Crystal  Space group  Functional  Remark  E_mix (ref. SrZnO2 and BaZnO2, both Pnma) [meV/atom]
orthorhombic BaSrZn2O4  Pmn21  DFT (LDA)  doubtful: the reference from which the result counts may be unsound  19.05